DFT results

compound & symmetry & system & theory & remark & result \\
\hline
Mo2N & I41/amd & Ni migration by the vacancy mechanism, on Mo's site, paired with a vacancy of Mo, rich limits set by the pure elements or spontaneous vacancies, ignoring other compounds & optB86b-vdW on r2SCAN geometries & the same calculation in r2SCAN missed its lab check; the host's order may not be its lowest; the perfect host can distort, which makes this less sure; may not be converged with the cell's size; a lower path may be missing; diffusion in real samples may be far faster & Q with thermal equilibrium vacancies (Mo-rich limit) 3.00 eV; Q with thermal equilibrium vacancies (N-rich limit) 2.75 eV \\
180° polarization domain wall on the (010) plane of orthorhombic ZrO₂ (space group No. 29, Pca2_1) & - & with the tetragonal pattern reversed and the polar layers in register, which is locally Pbca & r2SCAN+rVV10 & not checked against measurements & computed band gap (of a single domain, on the supercell's k-mesh) 4.41 eV; computed band gap (with the walls, on the supercell's k-mesh) 4.35 eV; E_VBM − E_VBM(single domain) -0.01 eV; conduction-band edge shift relative to a single domain -0.06 eV \\